In2Ga2AlN5 in C2, (100) surface, 14.8 Å film
functional: MS1
remark: doubtful: it includes the strain energy of another functional's geometry
surface energy γ: 2.75 J m⁻²

(100)-oriented BaAgF5 surface in P-1, triclinic, film 8.3 angstroms in thickness
functional: AM05
remark: doubtful: it includes the strain energy of another functional's geometry
surface energy γ: 0.33 J m⁻²

(10-10)-oriented Ti3TaSn2 surface in P-3m1, trigonal, film 4.0 angstroms in thickness
functional: hybrid DFT (HSE06)
remark: doubtful: it includes the strain energy of another functional's geometry
surface energy γ: 1.89 J m⁻²

(10-10)-oriented D019 WIr3 surface, film 14.3 angstroms in thickness
functional: DFT-PBEsol
surface energy γ: 3.40 J m⁻²

SrMgPt2Sn in I-4m2, (100) surface, 4.3 Å film
functional: DFT-PBEsol
surface energy γ: 1.04 J m⁻²

(10-11)-oriented Zr6Fe7 surface in R-3m, rhombohedral, film 8.5 angstroms in thickness
functional: EAM (force field)
surface energy γ: 2.58 J m⁻²

(101)-oriented Ba2Cu3BiO6 surface in P4/mmm, tetragonal, film 11.0 angstroms in thickness
functional: r²SCAN+rVV10
surface energy γ: 1.00 J m⁻²

(001)-oriented VAu3 surface in P4/nmm, tetragonal, film 13.3 angstroms in thickness
functional: PET-OMAD-S (machine-learned potential)
surface energy γ: 1.36 J m⁻²

ZrTiO4 in P-421m, (100) surface, 7.1 Å film
functional: MACE-MPA-0 (machine-learned potential)
surface energy γ: 0.80 J m⁻²

(100)-oriented LaRu2SiAs surface in I4mm, tetragonal, film 8.4 angstroms in thickness
functional: DFT (r2SCAN)
surface energy γ: 1.78 J m⁻²

(110)-oriented Ca4Mg5Sc surface in P4/mmm, tetragonal, film 5.4 angstroms in thickness
functional: DFT-PBEsol
surface energy γ: 0.67 J m⁻²

(010)-oriented BaMnF4 surface in Cmc21, orthorhombic, film 22.6 angstroms in thickness
functional: LDA+U
remark: not the ground state; doubtful: it includes the strain energy of another functional's geometry
surface energy γ: 0.49 J m⁻²